DFT results

Calculations on amorphous Hf64Al36 oxynitride with 47% N with r²SCAN+rVV10 (remark: a learned potential made the glass) yield a high-frequency dielectric constant of 5.17 and an ε$_s$ of 20.6.
With r²SCAN+rVV10, we obtain for amorphous Ga$_{0.05}$Ge$_{0.25}$Se$_{0.7}$ (remark: a learned potential made the glass) a high-frequency dielectric constant of 6.18 and an ε$_s$ of 8.82.
With r²SCAN+rVV10, we obtain for amorphous N50Si40H10 at 2.869 g/cm³ (remark: a learned potential made the glass) a high-frequency dielectric constant of 4.39 and an ε$_s$ of 8.61.
With r²SCAN+rVV10, we obtain for amorphous Si$_{0.64}$Ba$_{0.36}$O$_{1.64}$ (remark: a learned potential made the glass) a high-frequency dielectric constant of 2.67 and an ε$_s$ of 8.97.
With r²SCAN+rVV10, we obtain for amorphous Ge$_{0.12}$Se$_{0.88}$ (remark: a learned potential made the glass) a high-frequency dielectric constant of 6.78 and an ε$_s$ of 8.40.
Calculations on amorphous C-Si-H-N (29 at.% Si, 26 at.% H and 9 at.% N, balance C, ρ = 1.934 g/cm³) with r²SCAN+rVV10 (remark: a learned potential made the glass) yield a high-frequency dielectric constant of 4.70 and an ε$_s$ of 6.78.
With r²SCAN+rVV10, we obtain for amorphous In$_{0.41}$Si$_{0.24}$Sn$_{0.23}$Mg$_{0.12}$O$_{1.675}$ (remark: a learned potential made the glass) a high-frequency dielectric constant of 3.57 and an ε$_s$ of 13.2.
With r²SCAN+rVV10, we obtain for amorphous aluminum calcium oxynitride (Ca/(Al+Ca) = 0.2, N/(N+O) = 0.41) (remark: a learned potential made the glass) a high-frequency dielectric constant of 3.49 and an ε$_s$ of 11.0.
With r²SCAN+rVV10, we obtain for amorphous Zr$_{0.66}$Al$_{0.22}$Ti$_{0.12}$O$_{1.89}$ (remark: a learned potential made the glass) a high-frequency dielectric constant of 4.49 and an ε$_s$ of 20.6.
Calculations on amorphous Ge$_{0.46}$Te$_{0.05}$Se$_{0.49}$ with r²SCAN+rVV10 (remark: a learned potential made the glass) yield a high-frequency dielectric constant of 10.8 and an ε$_s$ of 20.3.
With r²SCAN+rVV10, we obtain for amorphous Si$_{0.56}$Al$_{0.32}$Zr$_{0.12}$O$_{1.84}$ (remark: a learned potential made the glass) a high-frequency dielectric constant of 2.54 and an ε$_s$ of 6.22.
Calculations on amorphous Hf59Al36Zr5 oxide with r²SCAN+rVV10 (remark: a learned potential made the glass) yield a high-frequency dielectric constant of 3.90 and an ε$_s$ of 15.9.
With r²SCAN+rVV10, we obtain for amorphous Bi2O3–Ta2O5–ZrO2 (31.5 mol% Bi2O3, 29.8 mol% Ta2O5, 38.7 mol% ZrO2) (remark: a learned potential made the glass) a high-frequency dielectric constant of 4.89 and an ε$_s$ of 30.2.
Calculations on amorphous Ge$_{0.12}$Si$_{0.28}$Sb$_{0.14}$Se$_{0.46}$ with r²SCAN+rVV10 (remark: a learned potential made the glass) yield a high-frequency dielectric constant of 8.11 and an ε$_s$ of 10.7.
Calculations on amorphous Al$_{0.76}$Mg$_{0.24}$O$_{1.38}$ with r²SCAN+rVV10 (remark: a learned potential made the glass) yield a high-frequency dielectric constant of 2.77 and an ε$_s$ of 8.49.
Calculations on amorphous silicon zirconium lanthanum oxynitride (Zr/(Si+Zr+La) = 0.19, La/(Si+Zr+La) = 0.15, N/(N+O) = 0.59) with r²SCAN+rVV10 (remark: a learned potential made the glass) yield a high-frequency dielectric constant of 4.27 and an ε$_s$ of 14.5.
Calculations on amorphous Hf$_{0.85}$Ta$_{0.09}$Si$_{0.06}$O$_{2.04}$ with r²SCAN+rVV10 (remark: a learned potential made the glass) yield a high-frequency dielectric constant of 4.34 and an ε$_s$ of 20.4.
Calculations on amorphous Sn$_{0.05}$Se$_{0.95}$ with r²SCAN+rVV10 (remark: a learned potential made the glass) yield a high-frequency dielectric constant of 7.84 and an ε$_s$ of 10.7.
Calculations on amorphous aluminum oxynitride (N/(N+O) = 0.39) with r²SCAN+rVV10 (remark: a learned potential made the glass) yield a high-frequency dielectric constant of 3.35 and an ε$_s$ of 9.07.
Calculations on amorphous Al$_{0.75}$Hf$_{0.25}$O$_{1.625}$ with r²SCAN+rVV10 (remark: a learned potential made the glass) yield a high-frequency dielectric constant of 3.22 and an ε$_s$ of 10.7.
With r²SCAN+rVV10, we obtain for amorphous Al59Zr41 oxide (remark: a learned potential made the glass) a high-frequency dielectric constant of 3.72 and an ε$_s$ of 16.1.
Calculations on amorphous Si69Zr16Al15 oxide with r²SCAN+rVV10 (remark: a learned potential made the glass) yield a high-frequency dielectric constant of 2.55 and an ε$_s$ of 6.08.
With r²SCAN+rVV10, we obtain for amorphous Al$_{0.69}$Ti$_{0.31}$O$_{1.655}$ (remark: a learned potential made the glass) a high-frequency dielectric constant of 3.69 and an ε$_s$ of 13.8.
Calculations on amorphous silicon oxynitride (N/(N+O) = 0.77) with r²SCAN+rVV10 (remark: a learned potential made the glass) yield a high-frequency dielectric constant of 3.71 and an ε$_s$ of 7.61.